Experiment gives MgIn3 (Pm-3m) a = 4.6 Å (L1_2 (AuCu3 type)). When cubic MgIn3 [#221] is calculated with PBE, the mass per unit volume is 6.033 g/cm^3, the average nearest-neighbour interatomic distance is 3.298 Å, the lattice parameter a is 4.665 Å and the average of the 12 shortest interatomic distances from the In site is 3.298 Å. We ran PBE+D3(BJ) on InGaTe2 [P-6m2] and found that its mass per unit volume is 5.635 g/cm^3, its average nearest-neighbour interatomic distance is 2.690 Å, its lattice parameter a is 4.182 Å, its c-axis length is 17.11 Å and its average of the 3 shortest interatomic distances from the Te site is 2.768 Å. When monoclinic Cs4SnTeS3 [#8] (ordered Cm structure with 50% unlike-atom pairs) is calculated with PBEsol, the mass per unit volume is 4.034 g/cm^3 and the average nearest-neighbour interatomic distance is 2.965 Å. When HfTiS4 [P21/m] is calculated with r²SCAN, the mass per unit volume is 5.197 g/cm^3, the average nearest-neighbour interatomic distance is 2.483 Å, the lattice parameter a is 6.434 Å, the unit-cell edge length b is 3.704 Å, the c-axis length is 9.985 Å and the ∠(a, c) of the conventional cell is 107.8 degrees. Measurements on ScTe (hexagonal, P63/mmc) find a density of 5.65 g/cm³ (298 K). When cubic scandium monotelluride [#225] is calculated with PBEsol, the mass per unit volume is 5.889 g/cm^3, the average nearest-neighbour interatomic distance is 2.898 Å, the lattice parameter a is 5.795 Å and the minimum Sc–neighbor distance d_min is 2.898 Å. We ran PBE on rhombohedral ordered AgTa0.5Nb0.5O3 [#146] and found that its mass per unit volume is 7.767 g/cm^3, its average nearest-neighbour interatomic distance is 2.033 Å, its lattice parameter a is 5.569 Å, its c-axis length is 13.98 Å and its average of the 6 shortest interatomic distances from the Ag site is 2.609 Å. In experiments on CuInSe2 (I-42d), the density is 5.75 g/cm³. When tetragonal copper indium diselenide [#141] is calculated with r²SCAN, the mass per unit volume is 6.812 g/cm^3, the average nearest-neighbour interatomic distance is 2.672 Å, the lattice parameter a is 5.484 Å, the c-axis length is 10.90 Å and the minimum Cu–neighbor distance d_min is 2.649 Å. When VMoN2 [P-6m2] is calculated with PBE, the mass per unit volume is 7.693 g/cm^3, the average nearest-neighbour interatomic distance is 2.113 Å, the lattice parameter a is 2.822 Å, the c-axis length is 5.474 Å and the average of the 6 shortest interatomic distances from the V site is 2.099 Å.